First-principles data

Q: What does r²SCAN + T-matrix and Boltzmann transport give for chromium incorporated on the gallium sublattice in zinc-blende gallium(III) arsenide (space group F-43m) (neutral defect with 3 unpaired electrons, concentration 1 × 10²⁰ cm⁻³) (remark: this method missed its lab check; leaves out scattering by the defect's spin or reorientation; rough, as its electronic state depends on the k-points)?
A: The mean phonon scattering rate at 0.5 THz due solely to defect-induced IFC changes is 3.4 ns⁻¹, the mean phonon scattering rate at 1 THz due solely to defect-induced IFC changes is 530 ns⁻¹, the mean phonon scattering rate at 1.5 THz due solely to defect-induced IFC changes is 66 ns⁻¹, the mean phonon scattering rate at 2 THz due solely to defect-induced IFC changes is 45 ns⁻¹, the mean phonon scattering rate at 3 THz due solely to defect-induced IFC changes is 42 ns⁻¹ and the mean phonon scattering rate at 4 THz due solely to defect-induced IFC changes is 6.7 ns⁻¹.